Simulation summary

Q: What does MS-B86bl give for ScNaTe2 in P-42_1m?
A: The calculated minimum direct band gap is 0.934 eV.